* Mg3Ni2O6 in C2/m: r²SCAN with the gap of HSE06, with independent particles film's extinction coefficient k at 365 nm 0.50, film's refractive index n at 365 nm 2.66
* Hf6RuBi2 in P-62m: r²SCAN, with independent particles film's extinction coefficient k at 365 nm 2.38, film's refractive index n at 365 nm 2.86
* Ba4BiO6 in R-3c: r²SCAN, with independent particles film's extinction coefficient k at 365 nm 0.14, film's refractive index n at 365 nm 2.29
* Ti3Mn in Immm: r²SCAN, with independent particles film's extinction coefficient k at 365 nm 3.43, film's refractive index n at 365 nm 2.93
* Cu2GeTe2Se in Imm2: r²SCAN+rVV10, with independent particles film's extinction coefficient k at 365 nm 1.54, film's refractive index n at 365 nm 3.04
* W2Fe3P in P63/mmc: r²SCAN, with independent particles film's extinction coefficient k at 365 nm 2.84, film's refractive index n at 365 nm 3.19
* Pd2Se3 in Pmmn: r²SCAN with the gap of HSE06, with independent particles film's extinction coefficient k at 365 nm 2.18, film's refractive index n at 365 nm 2.87
* Fe2Ga3 in P-3m1: r²SCAN, with independent particles film's extinction coefficient k at 365 nm 2.61, film's refractive index n at 365 nm 2.60
* Ca2TiWO6 in P21/c: r²SCAN+U with the gap of HSE06, with independent particles film's extinction coefficient k at 365 nm 0.07, film's refractive index n at 365 nm 2.45
* LiBaGe2 in Pnma: r²SCAN, with independent particles film's extinction coefficient k at 365 nm 2.12, film's refractive index n at 365 nm 2.71
* KMg5Ga3 in Cmcm: r²SCAN, with independent particles film's extinction coefficient k at 365 nm 3.06, film's refractive index n at 365 nm 1.30
* MoO(PO4) in Cc: r²SCAN+U with the gap of HSE06, with independent particles film's extinction coefficient k at 365 nm 0.05, film's refractive index n at 365 nm 2.26
* Co2ZnSn in Fm-3m: r²SCAN+rVV10, with independent particles film's extinction coefficient k at 365 nm 1.55, film's refractive index n at 365 nm 2.69
* Y4RuIn3 in Im-3m: r²SCAN, with independent particles film's extinction coefficient k at 365 nm 2.95, film's refractive index n at 365 nm 2.26
* Au2ZrAl in Fm-3m: r²SCAN, with independent particles film's extinction coefficient k at 365 nm 2.48, film's refractive index n at 365 nm 2.56
* NdScGe in I4/mmm: r²SCAN, with independent particles film's extinction coefficient k at 365 nm 1.95, film's refractive index n at 365 nm 2.41